| Crystal | Space group | Theory | Result |
|---|---|---|---|
| BiSc₃(BO₃)₄ | R32, No. 155 | DFT-r2SCAN | mean Bader charge (Bi) 2.07 e; mean Bader charge (Sc) 2.18 e; mean Bader charge (B) 2.42 e; mean Bader charge (O) -1.53 e |
| La3Au4Zn2 | C2/m | DFT-r2SCAN | mean Bader charge (La) 1.58 e; mean Bader charge (Au) -1.16 e; mean Bader charge (Zn) -0.06 e |